strontium zinc silicide Sr<sub>3</sub>Zn<sub>4</sub>Si<sub>4</sub> in No. 71 by r2SCAN => unscreened plasma energy of free electrons 3.07 eV, least unscreened plasma energy over polarisations 1.31 eV, lowest plasmon 12.92 eV, sunlight absorbed by an opaque piece 55 %, daylight through a 10 nm film 27 %, width of hyperbolic range 0.32 eV
barium tin antimonide BaSn<sub>4</sub>Sb<sub>2</sub> in No. 166 by r²SCAN+rVV10 => unscreened plasma energy of free electrons 4.09 eV, least unscreened plasma energy over polarisations 2.79 eV, lowest plasmon 12.52 eV, plasmonic quality −ε1/ε2 at 633 nm 0.23, sunlight absorbed by an opaque piece 38 %, daylight through a 10 nm film 16 %
Mo-Fe-Cu compound MoFe<sub>4</sub>Cu in No. 216 by r2SCAN => unscreened plasma energy of free electrons 2.75 eV, lowest plasmon 11.48 eV, sunlight absorbed by an opaque piece 38 %, daylight through a 10 nm film 16 %, mean interband ε2 from 800 to 2500 nm 58
Sc4PtCu2Zn in R-3m by r2SCAN => unscreened plasma energy of free electrons 3.99 eV, least unscreened plasma energy over polarisations 3.93 eV, lowest plasmon 13.37 eV, plasmonic quality −ε1/ε2 at 633 nm 0.34, sunlight absorbed by an opaque piece 42 %, daylight through a 10 nm film 45 %
Sr2RuIrSi2 in P-4m2 by r2SCAN => unscreened plasma energy of free electrons 2.95 eV, least unscreened plasma energy over polarisations 2.83 eV, lowest plasmon 12.13 eV, sunlight absorbed by an opaque piece 56 %, daylight through a 10 nm film 46 %, width of hyperbolic range 0.00 eV
Zr3Fe2Zn3 in P-62m by r2SCAN => unscreened plasma energy of free electrons 3.20 eV, least unscreened plasma energy over polarisations 1.87 eV, lowest plasmon 15.55 eV, plasmonic quality −ε1/ε2 at 633 nm 0.20, sunlight absorbed by an opaque piece 39 %, daylight through a 10 nm film 22 %
Nb-Rh compound NbRh<sub>2</sub> in No. 62 by r2SCAN => unscreened plasma energy of free electrons 3.60 eV, least unscreened plasma energy over polarisations 2.31 eV, lowest plasmon 10.04 eV, sunlight absorbed by an opaque piece 37 %, daylight through a 10 nm film 12 %, width of hyperbolic range 0.00 eV
Mg-In compound MgIn in No. 51 by r2SCAN => unscreened plasma energy of free electrons 8.82 eV, least unscreened plasma energy over polarisations 8.32 eV, lowest plasmon 11.55 eV, plasmonic quality −ε1/ε2 at 633 nm 0.98, sunlight absorbed by an opaque piece 14 %, daylight through a 10 nm film 14 %